First-principles data

compound & space group & system & theory & remark & result & experiment \\
\hline
Ni$_{2}$PtRh$_{5}$ & Cm, monoclinic & - & PET-OMat-S (machine-learned potential) & - & incompressibility 224 GPa & - \\
SnPbCa$_{2}$O$_{6}$(010) surface & P2$_{1}$/c, monoclinic & 5.8 Å thick film & r2SCAN+rVV10 & - & electron affinity (EA) 4.33 eV & - \\
IrCo4 & I4/mmm & - & r2SCAN & - & theoretical E$_{g}$ 0.00 eV & - \\
PtCu3 & P63/mmc & (0001) surface, 6.3 Å film & LDA & doubtful & vacuum work function 5.48 eV & - \\
Cu$_{2}$Au$_{4}$Ba$_{3}$(010) surface & C2/m, monoclinic & 4.6 Å thick film & r2SCAN & - & vacuum work function 3.27 eV & - \\
PtTeSe$_{4}$ & - & atomically thin sheet & PBEsol & - & electron affinity (EA) 4.57 eV & - \\
ZrMg$_{6}$S$_{8}$ & I4/mmm, tetragonal & substitutional P on the S site (P$_{\mathrm{S}}$) (6-fold site), 1 of 16 replaced & r2SCAN & doubtful & total magnetization of the cell 0.333 Bohr magnetons; largest single-site spin moment (m$_{max}$) 0.108 Bohr magnetons & - \\
NiCd3 & Pm-3m & (111) surface, 4.7 Å film & r2SCAN & - & vacuum work function 4.15 eV & - \\
Zn$_{5}$CdMg$_{2}$O$_{8}$ & P3m1, trigonal & neutral Cd vacancy (V$_{\mathrm{Cd}}$), simulation box of 64 atoms & r2SCAN & - & average outward displacement of the defect's nearest neighbors -0.006 Å; maximum displacement of a host atom from its unrelaxed position 1.497 Å & - \\
CuCa$_{3}$N$_{2}$S & P4/mmm, tetragonal & - & HISS & - & theoretical E$_{g}$ 0.00 eV & - \\
Ni6Ga2N & Fm-3m & - & r2SCAN & - & ρ 8.704 g/cm³; ⟨d$_{NN}$⟩ 2.014 Å; unit-cell parameter a 7.280 Å; average distance from Ga to its 12 nearest neighbors 2.574 Å & - \\
GaAgS$_{2}$ & I4/mcm, tetragonal & - & r2SCAN & - & theoretical E$_{g}$ 0.34 eV & GaAgS2 (I-42d): band gap 2.62 eV (298 K) \\
PrCo2B2 & I4/mmm & (101) surface, 9.9 Å film & PBEsol+SOC & - & surface energy per unit area 2.62 J/m2 & - \\
ZrRhGa & P-62m & - & HSE12s & - & density of states within about 0.2 eV of the Fermi energy 0.495 states/eV per atom & - \\
Au$_{3}$Pd$_{4}$Ti & I4/mmm, tetragonal & neutral H interstitial defect (H$_{\mathrm{i}}$), simulation box of 32 atoms & r2SCAN & - & density of states within about 0.4 eV of the Fermi energy 0.465 states/eV per atom & - \\
RhCo & P4mm & - & PBEsol & - & formation energy per atom 0.07 eV atom⁻¹ & - \\
AlCu$_{2}$Ti & Fm$\bar{3}$m, cubic & - & r2SCAN+rVV10 & - & reflectance at 589 nm 42.06 %; refractive index at a wavelength of 589 nm 2.593; extinction coefficient k at 589 nm 2.234; refractive index at a wavelength of 193 nm 1.413; extinction coefficient k at 193 nm 2.743 & - \\
BiSn$_{5}$Mg$_{6}$ & C2/m, monoclinic & neutral Mg vacancy (V$_{\mathrm{Mg}}$) (next to 2 Bi, 4 Mg and 6 Sn), relative to the pure elements, supercell of 24 atoms & PET-MAD-S 1.6 (machine-learned potential) & doubtful: it relaxed to a cell whose proportions differ from the given one's by over 8% & formation energy E$_{f}$ 0.38 eV & - \\
CuAg$_{7}$(100) surface & Cmmm, orthorhombic & 19.4 Å thick film & HSE06 & doubtful: it includes the strain energy of another functional's geometry & surface energy per unit area 0.94 J/m2 & - \\
BiSr$_{2}$RbO$_{5}$(100) surface & Immm, orthorhombic & 4.2 Å thick film & HISS+SOC & - & VBM depth below vacuum 5.71 eV & - \\
CoZr$_{3}$Hf$_{3}$Sb$_{2}$ & P$\bar{6}$2m, hexagonal & neutral Zr vacancy (V$_{\mathrm{Zr}}$), simulation box of 27 atoms & r2SCAN & - & density of states within about 0.4 eV of the Fermi energy 0.853 states/eV per atom & - \\
Al$_{5}$Pd$_{2}$Ba(010) surface & Immm, orthorhombic & 7.3 Å thick film & r2SCAN+SOC & doubtful: it includes the strain energy of another functional's geometry & surface energy per unit area 1.17 J/m2 & - \\
BiGa$_{4}$Au$_{3}$Sr$_{2}$ & P$\bar{4}$m2, tetragonal & - & HSE06 & - & density of states within about 0.4 eV of the Fermi energy 0.323 states/eV per atom & - \\
Pb$_{3}$Mg$_{2}$S$_{5}$ & C2/m, monoclinic & substitutional Na on the Mg site (Na$_{\mathrm{Mg}}$), 1 of 6 replaced & HSE06 & - & theoretical widest DOS gap near the Fermi level E$_{F}$ 0.876 eV; theoretical highest occupied to lowest unoccupied eigenvalue gap 0.000 eV & - \\
Sn$_{4}$Ni$_{2}$Co & R$\bar{3}$m, rhombohedral & substitutional Al on the Ni site (Al$_{\mathrm{Ni}}$), with 12.5% aluminum & HISS & - & density of states within about 0.4 eV of the Fermi energy 0.317 states/eV per atom & - \\
Zn$_{3}$Cd$_{2}$MgO$_{6}$ & Pm, monoclinic & neutral Cd vacancy (V$_{\mathrm{Cd}}$) (site 2 of 2), simulation box of 24 atoms & r2SCAN+D3(BJ) & - & total magnetization of the cell 2 Bohr magnetons; largest single-site spin moment (m$_{max}$) 0.527 Bohr magnetons & - \\
rock-salt SnTe & Fm-3m & Fe substituting for Sn, 1 in 16 & PBEsol & - & unit-cell parameter a 6.239 Å; mean distance between the dopant and its 6 nearest neighbours 2.874 Å; relative change in volume per atom -2.413 % & - \\
Al$_{2}$InYN$_{4}$ & I$\bar{4}$, tetragonal & neutral In vacancy (V$_{\mathrm{In}}$), simulation box of 40 atoms & sX-LDA & - & theoretical highest occupied to lowest unoccupied eigenvalue gap 0.476 eV; total magnetization of the cell 3 Bohr magnetons; largest single-site spin moment (m$_{max}$) 0.551 Bohr magnetons & - \\
cubic GaV$_{4}$S$_{8}$(001) surface & - & 9.5 Å thick film & PET-OMat-S (machine-learned potential) & - & surface energy per unit area 0.28 J/m2 & - \\
AgLaSrS$_{2}$Te & Cmcm, orthorhombic & substitutional Bi on the Te site (Bi$_{\mathrm{Te}}$), with 25% bismuth & r2SCAN & doubtful: the k-mesh, or the interpolation on it, may be too coarse & total magnetization of the cell 0.333 Bohr magnetons; largest single-site spin moment (m$_{max}$) 0.091 Bohr magnetons & - \\
monoclinic Ga2S3 & Cc & Ta substituting for Ga (site 2 of 2), 1 in 12 & r2SCAN & - & total magnetization of the cell 2 Bohr magnetons & - \\
Fe5PtPd3Ni & P4mm & - & HSE06 & - & theoretical E$_{g}$ 0.00 eV & - \\